Calculated properties

rev-vdW-DF2 gives atomic F on the N-terminated ε-TaN(10-11) surface (F coverage 9.5 atoms/nm² (8 per cell), most weakly bound adatom at its most stable site, the rest staying adsorbed) a ν_min(F) (lowest of 3 modes, fixed host) of 202 cm-1, a ν_mid(F) (middle of 3 modes, fixed host) of 308 cm-1 and a F vibrational frequency (highest of three modes, frozen lattice) of 412 cm-1.

HSE06 on r2SCAN geometries predicts that a Ga atom (bonded to 4 O; 3.54 Å from the defect) at an O vacancy with one H 2.5 Å away (charge -1; as H on metal; the missing O was bonded to 2 In, 1 Ga and 1 Zn; the metals nearest to the vacant site are In at 1.8 Å, In at 1.9 Å, Ga at 2.3 Å, Zn at 2.5 Å and Zn at 3.7 Å) in amorphous In-Ga-Zn oxide (In:Ga:Zn = 1:3:2) (remark: such values missed their lab check; a learned potential made the glass; metals trap two of the electrons, and in HSE06 such forms are almost never as stable as charge +1) has a NQCC C_Q for Ga-71 of -9.2 MHz.

transition-state theory on RPBE//r2SCAN+rVV10 predicts that the etch step Cl2(g) → Cl (on a further Si) + Cl (on a further Si), with the surface's Si-Si and Si-Si parted, and Si-H formed (the first reaction of Cl2 near the Si-Si back bond of (*Si)SiCl3; once the site has reacted with 2 HCl) on Si(111):H with one H per top Si (surface unit cell of 1.15 nm²) (remark: r2SCAN+rVV10 missed its lab check on barriers; another bond may react more easily) has a common logarithm of the reaction frequency per free site in s⁻¹ at 25 °C, gas supplied at 1 Torr of -15.7, a common logarithm of the reaction frequency per free site in s⁻¹ at 250 °C, gas supplied at 1 Torr of -7.5 and a common logarithm of the reaction frequency per free site in s⁻¹ at 600 °C, gas supplied at 1 Torr of -3.0.

PBEsol predicts that the band of the symmetric Mo-C stretch of C bonded to Mo and O (one mode per cell) at the reacting site after the step Mo(CO)6 → Mo(CO)5* + CO* on clean Al(111) surface (1.1 nm² supercell) (remark: such values missed their lab check in r2SCAN+rVV10; the product may have lower forms) has an ω_harm of 468 cm-1.

r2SCAN ΔSCF on HSE06+D3(BJ) geometries gives an O atom (bonded to 1 H at 0.97 Å and 2 Hf at 2.11 to 2.16 Å; bonded to the added H; 0.8 Å into the amorphous HfO2 from the interface) at a Se vacancy with added 2 H (charge +2; 1.3 Å into the monolayer WSe2 from the interface) in a stack of amorphous HfO2 on monolayer WSe2 (remark: atoms' shifts narrowly missed their lab check; one small model of the interface) an O 1s BE shift vs. the same atom without the defect of 2.52 eV.

r2SCAN predicts that an O atom (bonded to 3 Ga; 2.46 Å from the defect) at an O vacancy (charge +2; the missing O was bonded to 3 Ga; nearest metals Ga at 1.9 Å, Ga at 2.2 Å, Ga at 2.6 Å, In at 2.8 Å and Ga at 3.1 Å) in amorphous In-Ga oxide (In:Ga = 1:2) (remark: not checked against measurements; a learned potential made the glass; includes a lasting rearrangement of the glass; without the cell's charged background, about 0.2 eV higher per unit of positive charge; with the core hole its sign may differ) has an initial-state O 1s core-level shift (CLS) from the mean O binding energy in the defect-free film of 0.10 eV and an initial-state O 1s core-level binding energy shift relative to the same atom in the defect-free structure of 0.33 eV.

a mean-field microkinetic model on rev-vdW-DF2 (worse than guessing on published processes) gives thermal AB-cycle ALD of HfN (A = HfBr4, B = (CH3)3CNH2) on Hf/N-terminated HfN(100) (doses: 10 Pa for 2 s then 100 Pa for 10 s, with 5 s purges) (remark: this model missed its lab check; the model lacks some of a nitride's states, so a lack of growth may be false; no growth of HfN; that may be false, as this functional puts deposition too far uphill) a net areal density of Hf atoms added per cycle at 400 °C of 0.00 atoms/nm² and a net areal density of N atoms added per cycle at 400 °C of 0.00 atoms/nm².

RPBE ΔSCF on r2SCAN+rVV10 geometries gives a C atom (bonded to 4 C) of intact adsorbed dicobalt hexacarbonyl tert-butylacetylene on bare C54-TiSi2(001) (coverage 0.64 per nm²) (remark: its lab check passed, but had no case like this; the thin slab distorts; the surface is metastable, as it has a lower form; partly dissociated, with a bond stretched by over 18%; a charge-transfer final state, so the main line may lie higher) a C 1s binding energy (referenced to the Fermi level, calibrated to one measured line) of 285.23 eV.

harmonic transition-state theory on optB88-vdW//rev-vdW-DF2 predicts that the reaction HI* → H* + I* on Mo(110) precovered with 2.3 (Cp) per nm² (1.75 nm² surface supercell) (remark: the same calculation in rev-vdW-DF2 missed its lab check on clean surfaces' barriers; any barrier to entering the layer is left out; the saddle is mainly another motion than the bond's breaking) has a log10 of the reactive sticking coefficient at 300 °C, neglecting site blocking by the layer of 0.0.

ωB97X-D3(BJ) gives the product complex of the gas-phase silylation Sc(Me-amd)3 + SiH4 → Sc(Me-amd)2(SiH3) + HMe-amd (singlet; HMe-amd: N,N'-dimethylacetamidine, Me-amd: N,N'-dimethylacetamidinate) an entropy with respect to the infinitely separated reactants (298 K, 1 bar) of -139.0 J/(mol K) and a net Hirshfeld charge on the first reactant moiety of 0.28 e.

r2SCAN gives CdTe (F-43m) with P on 6.25% of the Te sites (9.0×10²⁰ cm⁻³) (periodic array of neutral dopants, at the undoped r2SCAN+rVV10 lattice, no spin-orbit coupling) (remark: not checked against measurements) an EV − EF (undoped host with the same number of holes in jellium) of 0.196 eV.

HSE06 predicts that Pd on the Ga site in beta-Ga2O3 [C2/m] (charge 0, spin 1/2, on the Ga site with 6 O at a mean 2.00 Å, about C1 symmetry, nucleus: Pd with 6 O at 2.00 to 2.23 Å, part of the defect and with the most spin) has a spin-up minus spin-down electron count in the atom's Voronoi cell of 0.632 electrons, a PAW-sphere s spin population of the atom of 0.001 electrons, an atomic p spin population ρp (PAW sphere) of -0.003 electrons and a d-projected spin magnetization within the atom's PAW sphere of 0.633 electrons.